DFT results

formula, space group, case, functional, remark, result
"Si(111), with one H on each top Si atom", -, "etch step (*Si)3Si• + CH3Cl(g) → (*Si)3SiCl + CH3(g) (the dangling bond taking Cl from CH3Cl), 1.15 nm² cell", HSE06-D3(BJ)//r²SCAN+rVV10 with a CCSD(T) cluster correction, not checked against measurements, E_ads of the reactant (negative if bound) -0.22 eV; energy of the separated products relative to the separated reactants -0.59 eV; reaction energy from separated reactants to adsorbed products -0.63 eV; desorption energy E_des of the volatile product 0.04 eV
Ag at the Σ11 (113)[1-10] symmetric tilt grain boundary in fcc Ir, -, "substituting for Ir, 2.72 solute atoms per nm²", LAK + Landauer transport, the same calculation in r2SCAN missed its lab check on pure metals' clean boundaries; may not be converged, "excess specific resistance relative to the clean boundary 0.221 fΩ m²; areal resistance 0.520 fΩ m²; mean reflection coefficient for electrons 51.1 %; area-normalised Landauer conductance, G/A 0.9821 ×10¹⁵ S/m²"
SiF3CH3 adsorbed on Mo(110), -, -, detailed balance with unit sticking on rev-vdW-DF2, this method missed its lab check on binding energies, log10(k_des/s⁻¹) at 200 °C 12.5; log10(k_des/s⁻¹) at 300 °C 12.9; log10(k_des/s⁻¹) at 400 °C 13.2
reaction SiH* → H* + Si* on Si-terminated NbSi2(10-12), -, -, rev-vdW-DF2, this method missed its lab check, activation barrier relative to the adsorbed reactant 0.75 eV
TaN, P-6m2, "random vacancies on the N sublattice, 2.9 defects per 100 lattice sites, i.e. 6% of the N sublattice", LDA on PBEsol geometries, -, "g(EF), electronic density of states per atom at the Fermi level 0.18 states/(eV atom)"
gas-phase dissociative electron attachment e⁻ + Sb2 → Sb⁻ + Sb, -, parent molecule: diantimony, B2GP-PLYP-D3(BJ)//ωB97X-D3(BJ), not checked against measurements, reaction threshold energy from thermochemistry at 0 K 1.98 eV
the gas-phase reaction Sb(NHtBu)3 → Sb(NHtBu)2 + NHtBu, -, -, a collision-limit estimate on ωB97M(2)//PBE0-D3(BJ), not checked against measurements, "maximum possible log10 k∞ at 200 °C, k∞ in s⁻¹ -8.7; maximum possible log10 k∞ at 300 °C, k∞ in s⁻¹ -3.5; maximum possible log10 k∞ at 400 °C, k∞ in s⁻¹ 0.1"
Ru(0001) (clean surface), -, "reaction Ru(EtCp)2 → C14H17Ru* + H* (by C-H scission; Ru(EtCp)2 = bis(ethylcyclopentadienyl)ruthenium) at a full inhibitor layer of N,N-dimethylaniline (bound by PhNMe2 → C8H10N* + ½ H2; 1.9 per nm²), less one molecule per cell,, 1.57 nm² slab cell, gas phase at 10 Pa", transition-state theory on r²SCAN+rVV10, "not checked against measurements; from a constrained structure, not a true saddle; with estimated vibrations", "decadic logarithm of the reverse reaction rate constant, k in s⁻¹, at 250 °C 6.0; log10 of the reaction probability per surface collision at 250 °C 0.0"
α-Al2O3, R-3c, "Se atom occupying an O lattice site, neutral charge state, defect density 1×10²⁰ cm⁻³", r²SCAN + T-matrix and Boltzmann transport, this method missed its lab check, in-plane (⊥ c) lattice thermal conductivity at 300 K 27.7 W m⁻¹ K⁻¹; lattice contribution to the thermal conductivity in the c direction at 300 K 28.5 W m⁻¹ K⁻¹
"SiC (4H polytype, (0001) surface, one OH bound to each top Si)", -, "reaction O-H* + SiMe3(NMe2) → O-SiMe3* + HNMe2 (SiMe3(NMe2) = (dimethylamino)trimethylsilane), A = 0.98 nm² per cell", r²SCAN+rVV10, not checked against measurements; on the hexagonally stacked one of this polytype's two terraces, reaction energy from the separated reactants to the adsorbed products -0.80 eV; energy of the separated products relative to the separated reactants -0.40 eV; energy required to desorb the gaseous product 0.39 eV
reaction Al(C2H5)(MeCp)* → Al(MeCp)* + C2H5* on Al/Sc-terminated Al3Sc(111), -, -, rev-vdW-DF2, -, Al-C separation at the saddle point for the dissociating bond 2.58 Å; magnitude of the imaginary frequency at the transition state in the rigid-slab approximation 141 cm^-1; q_Bader(ads) at the TS -0.80 e; zero-point energy contribution to the forward activation barrier 0.00 eV
monoclinic HfO2, P21/c, "interstitial Co, charge +3, spin 1, about Ci symmetry, nucleus: Hf with 7 O at 2.03 to 2.24 Å, 3.0 Å from the atom with the most spin, mean of 2 alike", PBEsol on HSE06 geometries, another electronic state than HSE06's, N↑ − N↓ in the atom's Voronoi cell 0.003 electrons
rutile TiO2 with 1 Si for Ti in 8 formula units, -, "(110) film at -2% biaxial strain, space group C2/m", PBEsol, not checked against measurements; for one orientation of the dopants, "min. optical phonon freq. at Γ (24 atoms/cell, no NAC) 80 cm^-1; highest optic-mode wavenumber at the Brillouin-zone centre (cell of 24 atoms, LO–TO splitting omitted) 854 cm^-1"
β-Ga2O3, C2/m, "Sr on Ga's site, on the 4i site with 6 O neighbours at a mean 2.00 Å, with the pure elements as reservoirs", r²SCAN with HSE06 band edges, not converged with the cell's size; not checked against measurements, defect formation energy at mid-gap 1.07 eV; most stable charge state with the Fermi level at midgap -1 e
a-SiO2 slab with 4.1 surface OH per nm², -, "reaction O-H* + Mo(PhEt)2 → O-Mo(PhEt)(PhEt·H)* (Mo(PhEt)2 = bis(ethylbenzene)molybdenum) at a full inhibitor layer of bis(dimethylamino)dimethylsilane (bound by SiMe2(NMe2)2 + H* → SiC4H12N* + C2H7N; 2.1 per nm²), less one molecule per cell,, A = 1.45 nm² per cell", rev-vdW-DF2//r²SCAN+rVV10, not checked against measurements; a lower path may exist; a spectator ligand has slipped on or left its metal; an unconfirmed saddle; one patch of a glass that a learned potential made; the reference layer relaxed to a lower form; the slab has a lower form, "transition-state energy referenced to the reactants at infinite separation 1.76 eV; transition-state energy relative to the adsorbed state 2.61 eV; ΔETS, inhibited minus uninhibited surface, each at its best site 1.81 eV"
Na atom inserted into amorphous CaMgSi2O6, -, "q = 0 e, averaged over the simulation cells", r²SCAN+rVV10 on r²SCAN geometries, not checked against measurements; a learned potential made the glass; charge or spin leaves the guest in some cells, diffusion barrier for 10 Å of travel starting at the global-minimum site 2.17 eV